Simulation summary

Calculations on benzaldehyde adsorbed on methylated amorphous SiO2 (a model of SiOCH), with 2.8 Si-CH3 and 1.4 OH per nm² (1.45 nm² cell, gas at 10 Pa) with transition-state theory on optB88-vdW//r2SCAN+rVV10 (remark: not checked against measurements; a lower, reacted state exists; one patch of a glass that a learned potential made; the slab may have a lower form) yield a log10 of the equilibrium fractional coverage by the intact molecule, ignoring reactions (250 °C) of -4.6.